1. BaSe2O [P-421m, no. 113]: DFT-HSE06 ρ_calc 4.887 g cm⁻³, nearest-neighbor distance averaged over all atoms 2.218 Å, cell parameter a 6.915 Å, unit-cell parameter c 4.424 Å, O-site bond length averaged over the 2 nearest neighbours 1.860 Å